Calculated properties

We ran r²SCAN on NiCoLa2C (#123) and found that its V/N is 20.0 Å^3/atom.
When basic copper iodate (#62) is calculated with r2SCAN+rVV10, the principal EFG component V_zz at the Cu site is -12.1 ×10²¹ V/m², the asymmetry parameter of the electric field gradient at Cu is 0.14, the size of the Cu NMR quadrupolar coupling C_Q is 64.1 MHz, the highest ν_NQR(Cu) is 32.2 MHz, the principal EFG component V_zz at the H site is 3.39 ×10²¹ V/m² and the asymmetry parameter of the electric field gradient at H is 0.06.
We ran r²SCAN on Al4GaRh (#141) and found that its imaginary part of the interband dielectric function at 0.5 eV is 101, its imaginary part of the interband dielectric function at 0.75 eV is 40, its imaginary part of the interband dielectric function at 1 eV is 23, its imaginary part of the interband dielectric function at 1.25 eV is 16, its imaginary part of the interband dielectric function at 1.5 eV is 10 and its imaginary part of the interband dielectric function at 2 eV is 11.
We ran r2SCAN+rVV10 on InSbTe2 (#11) and found that its intraband plasma frequency is 2.98 eV, its RMS Fermi velocity is 8.13 ×10⁵ m/s, its resistivity–mean free path product (ρλ) is 51.0 ×10⁻¹⁶ Ω m², its plasma frequency along the direction where it is lowest is 0.85 eV, its largest principal plasma frequency is 3.61 eV and its ρ_0λ along the best axis is 34.0 ×10⁻¹⁶ Ω m².
We ran r²SCAN on the 99Ru Mössbauer resonance in Ru10Nb3Hf3B4 (#38) and found that its mean IS (vs. metallic Ru) is -0.13 mm/s.
When CdNa2GeS4 (#82) is calculated with r2SCAN+rVV10, the V/N is 24.2 Å^3/atom.
When Au4Si (#229) is calculated with r²SCAN, the average QTAIM atomic volume of Au is 21.7 Å³ and the average QTAIM atomic volume of Si is 10.1 Å³.
We ran r²SCAN on Co3Ta2Si (#194) and found that its mean Ta spin magnetic moment including the spin polarization it induces is 0.07 Bohr magnetons and its mean Co spin magnetic moment including the spin polarization it induces is 0.08 Bohr magnetons.
When TiNiPtGa (I-4m2) is calculated with r²SCAN, the size of the Ni NMR quadrupolar coupling C_Q is 16.8 MHz, the highest ν_NQR(Ni) is 8.39 MHz, the principal EFG component V_zz at the Ga site is 4.15 ×10²¹ V/m², the asymmetry parameter of the electric field gradient at Ga is 0.00, the size of the Ga NMR quadrupolar coupling C_Q is 17.2 MHz and the highest ν_NQR(Ga) is 8.58 MHz.
When Sn2PdRuNb2 (#122) is calculated with r²SCAN, the electron effective mass m* is 0.70 m_0.
When VCdCl4 (#12) is calculated with r2SCAN+U+rVV10, the shortest V–Cl bond length is 2.50 Å and the shortest Cd–Cl bond length is 2.61 Å.
When ScAgZn4 (P6/mmm) is calculated with r²SCAN, the absorption cross section per unit volume of a small sphere in water from 400 to 700 nm is 18 μm²/μm³ and the absorption cross section per unit volume of a small sphere in water from 700 to 1350 nm is 4.6 μm²/μm³.
We ran r²SCAN on ScYS (#156) and found that its average QTAIM charge of Y is 0.97 e, its average QTAIM charge of Sc is 0.72 e and its average QTAIM charge of S is -1.68 e.
When BiMgRb (#129) is calculated with r2SCAN+rVV10, the shortest Mg–Bi bond length is 2.99 Å and the shortest Rb–Bi bond length is 3.75 Å.
When Al4MoW2Ge2 (#5) is calculated with r²SCAN, the reflectivity at 450 nm is 44 %, the reflectivity at 550 nm is 44 %, the reflectivity at 633 nm is 45 % and the reflectivity at 650 nm is 46 %.
When LaHf2Rh2 (I4/mmm) is calculated with r²SCAN, the unscreened intraband plasma energy is 3.62 eV, the lowest of the three principal unscreened plasma energies is 2.96 eV, the lowest bulk plasmon energy is 12.80 eV, the α_s (opaque sample) is 45 %, the visible light transmission (VLT) through a 10 nm film is 26 % and the energy width ΔE of the hyperbolic window is 0.00 eV.
When α-Ni2P2O7 (P21/c) is calculated with r2SCAN+U, the number of 3d electrons per nickel atom in filled states is 8.2, the Ni 3d-band center vs. VBM (occupied states) is -2.46 eV, the number of 3p electrons per phosphorus atom in filled states is 1.1, the P 3p-band center vs. VBM (occupied states) is -5.83 eV, the number of 2p electrons per oxygen atom in filled states is 5.1 and the O 2p-band center vs. VBM (occupied states) is -3.43 eV.
We ran r²SCAN on Sc6Al2O (Fm-3m) and found that its shear modulus μ is 43.6 GPa, its Young's modulus (Y) is 112 GPa, its negative ratio of transverse to axial strain is 0.28, its crystallographic density D_x is 3.28 g cm⁻³, its B is 83.9 GPa and its universal anisotropy index A^U is 1.3.
When Ca6Cu2N (P21/c) is calculated with r²SCAN, the average QTAIM charge of Ca is 1.22 e, the average QTAIM charge of Cu is -2.62 e and the average QTAIM charge of N is -2.10 e.
When Sn2Au9Sr (#166) is calculated with r²SCAN, the intraband plasma frequency is 4.17 eV, the RMS Fermi velocity is 6.86 ×10⁵ m/s, the resistivity–mean free path product (ρλ) is 20.6 ×10⁻¹⁶ Ω m², the plasma frequency along the direction where it is lowest is 3.98 eV, the largest principal plasma frequency is 4.26 eV and the ρ_0λ along the best axis is 19.7 ×10⁻¹⁶ Ω m².
When TiPaCr2O8 (#119) is calculated with r2SCAN+U shifted to the HSE06 gap, the calculated absorption onset energy minus bandgap is 0.34 eV, the direct-transition absorption onset at α = 10 × 10⁴ cm⁻¹ is 2.76 eV, the direct absorption coefficient at 589 nm is 0.00 per μm and the photovoltaic efficiency limit of a 0.5 μm film from direct optical transitions is 9.5 %.
We ran r2SCAN+rVV10 on Ge3AsTe6 (#11) and found that its intraband plasma frequency is 1.88 eV, its RMS Fermi velocity is 3.66 ×10⁵ m/s, its resistivity–mean free path product (ρλ) is 54.4 ×10⁻¹⁶ Ω m², its plasma frequency along the direction where it is lowest is 1.29 eV, its largest principal plasma frequency is 2.58 eV and its ρ_0λ along the best axis is 30.6 ×10⁻¹⁶ Ω m².
When SnTiCu2 (#123) is calculated with r²SCAN, the principal EFG component V_zz at the Cu site is 1.62 ×10²¹ V/m², the asymmetry parameter of the electric field gradient at Cu is 0.60, the size of the Cu NMR quadrupolar coupling C_Q is 8.60 MHz, the highest ν_NQR(Cu) is 4.55 MHz, the principal EFG component V_zz at the Ti site is -1.25 ×10²¹ V/m² and the asymmetry parameter of the electric field gradient at Ti is 0.00.
When Pr2O2S (P-3m1) is calculated with r²SCAN, the electron effective mass m* is 0.67 m_0.